formula & symmetry & system & method & remark & result \\
\hline
CeTiGe & I4/mmm & - & r²SCAN & - & density of electronic states g(E) within roughly 0.2 eV on either side of the Fermi level 2.033 states/eV per atom; spin polarisation of the electronic states near the Fermi level 73.99 %; max. atomic spin moment ms 0.831 Bohr magnetons \\
Ba3FeSb2O6 & P-3m1 & (10-10)-oriented surface, t_film = 15.0 Å & GGA-PBEsol & not the ground state & density of electronic states g(E) within roughly 0.2 eV on either side of the Fermi level 0.398 states/eV per atom; spin polarisation of the electronic states near the Fermi level -54.33 %; max. atomic spin moment ms 3.461 Bohr magnetons \\
TiRh8 & I4/mmm & (110)-oriented surface, t_film = 11.4 Å & GGA-PBEsol & - & density of electronic states g(E) within roughly 0.2 eV on either side of the Fermi level 1.426 states/eV per atom \\
Sc5Se4S & I4/m & - & r²SCAN+SOC & - & density of electronic states g(E) within roughly 0.2 eV on either side of the Fermi level 0.412 states/eV per atom \\
HfTaW2Si2 & Fmm2 & (110)-oriented surface, t_film = 8.7 Å & r²SCAN & - & density of electronic states g(E) within roughly 0.2 eV on either side of the Fermi level 0.731 states/eV per atom \\
NbNiGe & I4/mmm & (001)-oriented surface, t_film = 19.3 Å & HSE & - & density of electronic states g(E) within roughly 0.2 eV on either side of the Fermi level 0.385 states/eV per atom \\
C14 Laves phase ScTc2 & P63/mmc & (10-10) surface, 4.5 Å film & GGA-PBEsol & - & density of electronic states g(E) within roughly 0.2 eV on either side of the Fermi level 1.421 states/eV per atom \\
Fe5Pt2PdNi2 & P4/mmm & (110)-oriented surface, t_film = 3.7 Å & GGA-PBEsol & - & density of electronic states g(E) within roughly 0.2 eV on either side of the Fermi level 1.017 states/eV per atom; spin polarisation of the electronic states near the Fermi level -59.77 %; max. atomic spin moment ms 3.117 Bohr magnetons \\
PtCu4 & I4/m & - & HSE & - & density of electronic states g(E) within roughly 0.2 eV on either side of the Fermi level 0.233 states/eV per atom \\
Au8Ag & I4/mmm & (110)-oriented surface, t_film = 18.3 Å & GGA-PBEsol & doubtful & density of electronic states g(E) within roughly 0.2 eV on either side of the Fermi level 0.255 states/eV per atom \\
NbCo5 & Cmmm & - & r²SCAN & - & density of electronic states g(E) within roughly 0.2 eV on either side of the Fermi level 0.656 states/eV per atom; spin polarisation of the electronic states near the Fermi level -58.82 %; max. atomic spin moment ms 1.764 Bohr magnetons \\
MnAsS4 & C2/m & sheet, 2-layer & DFT-LDA & - & density of electronic states g(E) within roughly 0.2 eV on either side of the Fermi level 0.185 states/eV per atom; spin polarisation of the electronic states near the Fermi level -62.91 %; max. atomic spin moment ms 2.224 Bohr magnetons \\
HfAg & P4/nmm & - & rev-vdW-DF2 & - & density of electronic states g(E) within roughly 0.2 eV on either side of the Fermi level 0.537 states/eV per atom; ⟨vF⟩ 4.795 10⁵ m/s \\
Pd5Sn & Cmmm & (010)-oriented surface, t_film = 11.4 Å & HSE & - & density of electronic states g(E) within roughly 0.2 eV on either side of the Fermi level 0.472 states/eV per atom \\
V8Ru & I4/mmm & (101)-oriented surface, t_film = 11.2 Å & r²SCAN & - & density of electronic states g(E) within roughly 0.2 eV on either side of the Fermi level 1.183 states/eV per atom \\
MnCoPt2Ni2 & P2/m & - & GGA-PBEsol & - & density of electronic states g(E) within roughly 0.2 eV on either side of the Fermi level 1.215 states/eV per atom; spin polarisation of the electronic states near the Fermi level -1.43 %; Hill-averaged shear modulus GH 93.92 GPa; E_Hill 244.6 GPa; max. atomic spin moment ms 3.205 Bohr magnetons; Poisson's ratio (Hill) 0.302 \\
MgIr4 & I4/m & (110)-oriented surface, t_film = 4.3 Å & HSEsol & - & density of electronic states g(E) within roughly 0.2 eV on either side of the Fermi level 0.552 states/eV per atom \\
SrAgCu2Sb2 & P-3m1 & - & GGA-PBEsol & - & density of electronic states g(E) within roughly 0.2 eV on either side of the Fermi level 0.454 states/eV per atom; Hill-averaged shear modulus GH 17.02 GPa; E_Hill 46.88 GPa; elastic stiffness coefficient c11 122.5 GPa; elastic stiffness coefficient c12 62.88 GPa; elastic stiffness coefficient c13 41.15 GPa \\
TiCoGe2 & P4/nmm & (100)-oriented surface, t_film = 7.4 Å & HSE & - & density of electronic states g(E) within roughly 0.2 eV on either side of the Fermi level 0.370 states/eV per atom \\
Nb5W4Mo & P4/mmm & (101) surface, 6.3 Å film & GGA-PBEsol & - & density of electronic states g(E) within roughly 0.2 eV on either side of the Fermi level 1.039 states/eV per atom \\
CaMg4Pd2 & P4_2/mnm & (001)-oriented surface, t_film = 8.8 Å & GGA-PBEsol & doubtful & density of electronic states g(E) within roughly 0.2 eV on either side of the Fermi level 0.558 states/eV per atom \\
HfSeTe & Cm & sheet, 1-layer slab & rVV10 & - & density of electronic states g(E) within roughly 0.2 eV on either side of the Fermi level 0.196 states/eV per atom \\
NdCo2As2 & I4/mmm & - & TASK & - & density of electronic states g(E) within roughly 0.2 eV on either side of the Fermi level 0.962 states/eV per atom; spin polarisation of the electronic states near the Fermi level 41.38 %; max. atomic spin moment ms 3.138 Bohr magnetons \\
WTi2VC4 & R3m & - & HSE & - & density of electronic states g(E) within roughly 0.2 eV on either side of the Fermi level 0.329 states/eV per atom \\
TiPd5Cu2 & I4/mmm & (100)-oriented surface, t_film = 7.9 Å & r²SCAN & - & density of electronic states g(E) within roughly 0.2 eV on either side of the Fermi level 0.304 states/eV per atom \\
W3RuIr2 & P4/mmm & (101)-oriented surface, t_film = 10.7 Å & vdW-DF-C09 & - & density of electronic states g(E) within roughly 0.2 eV on either side of the Fermi level 0.854 states/eV per atom \\
MgNi4P2 & R-3m & (11-20)-oriented surface, t_film = 9.4 Å & r²SCAN & - & density of electronic states g(E) within roughly 0.2 eV on either side of the Fermi level 0.624 states/eV per atom \\
D019 WIr3 & P63/mmc & - & HISS & doubtful & density of electronic states g(E) within roughly 0.2 eV on either side of the Fermi level 0.388 states/eV per atom \\
V2CGe & P63/mmc & - & HSE & - & density of electronic states g(E) within roughly 0.2 eV on either side of the Fermi level 0.417 states/eV per atom \\
WNi2 & Immm & (110)-oriented surface, t_film = 10.6 Å & r²SCAN & - & density of electronic states g(E) within roughly 0.2 eV on either side of the Fermi level 0.684 states/eV per atom \\
MnSn & P6/mmm & (10-11)-oriented surface, t_film = 10.6 Å & HSE & - & density of electronic states g(E) within roughly 0.2 eV on either side of the Fermi level 0.359 states/eV per atom; spin polarisation of the electronic states near the Fermi level -4.65 %; max. atomic spin moment ms 4.282 Bohr magnetons \\
Ag2ZnF5 & Cmcm & (001)-oriented surface, t_film = 15.9 Å & HSE & - & density of electronic states g(E) within roughly 0.2 eV on either side of the Fermi level 0.390 states/eV per atom \\